Calculated properties

According to HSE06-D3(BJ)//r²SCAN+rVV10, the etch step (*O)3SiF + HF(g) + H2O(g) → (*O)2SiF2 + *OH + H2O(g) (HF breaking the Si-O back bond, with H2O as the proton's relay; biaxially strained by +4%) on α-cristobalite SiO2(101) with 4.9 single silanols per nm² (1.76 nm² cell) (remark: not checked against measurements) has a co-adsorption energy of both molecules before reaction (negative if bound) of -1.33 eV, an E$_{rxn}$, isolated reactants to isolated products of -0.20 eV, a best-site net reaction energy including product desorption, relative to the separated reactants of -0.37 eV, an energy of reaction from the isolated reactants to the adsorbed products, without desorption of -0.83 eV and a desorption energy of the product molecule of 0.63 eV. At the RPBE//r²SCAN+rVV10 level, the etch step (*N)2(*NH)SiF + HF(g) + MeOH(g) → (*N)2SiF2···*NH2 + CH3OH(g) (HF adding across the Si-N back bond (to *NH), with MeOH as the proton's relay) on β-Si3N4(0001) with 6.0 NH2 and 6.0 NH per nm² (1.50 nm² cell) (remark: not checked against measurements) shows a co-adsorption energy of the two reactant molecules (negative if bound) of -0.58 eV, an E(separated products) − E(separated reactants) of 0.69 eV, a ΔE$_{rxn}$ from isolated reactants to adsorbed products (before desorption) of 0.49 eV and a desorption energy E$_{des}$ of the volatile product of 0.20 eV.